DFT results

| Compound | Symmetry | System | Theory | Remark | Isotropic HFCC of ²⁹Si [MHz] | ²⁹Si dipolar hyperfine coupling T (A∥ = a_iso + 2T) [MHz] |
|---|---|---|---|---|---|---|
| 4H-SiC | P63mc | P on Si's site next to Ti on Si's site, 4H polytype, charge 0, spin 1/2, on the quasi-cubic site of Si and the quasi-cubic site of Si, about C1 symmetry, nucleus: Si with 4 C at 1.84 to 1.91 Å, 3.02 Å from the atom with the most spin | r²SCAN on HSE06 geometries | the isotropic part lacks core polarization | -37.4 | -0.74 |
| diamond cubic Si | Fd-3m | Te on Si's site next to interstitial O, charge +1, spin 1/2, about Cs symmetry, nucleus: Si with 4 Si at 2.35 to 2.36 Å, 5.78 Å from the atom with the most spin, mean of 2 alike | HSE06 | probably depends on the cell's size; the isotropic part lacks core polarization | -22.8 | -0.34 |
| HfSiO4 | I41/amd | N on O's site next to Si on Hf's site, charge 0, spin 1/2, about Cs symmetry, nucleus: Si with 3 O at 1.63 to 1.64 Å and 1 N at 1.78 Å, 1.78 Å from the atom with the most spin | DD-PBE0 on HSE06 geometries | the isotropic part lacks core polarization | 33.8 | 1.20 |
| beta-Si3N4 | - | Pb dopant on a Si site, charge -1, spin 1/2, about Cs symmetry, nucleus: Si with 4 N at 1.70 to 1.73 Å, 5.89 Å from the atom with the most spin, mean of 2 alike | DD-PBE0 on HSE06 geometries | this charge is never the stable one; the isotropic part lacks core polarization | -9.37 | -0.47 |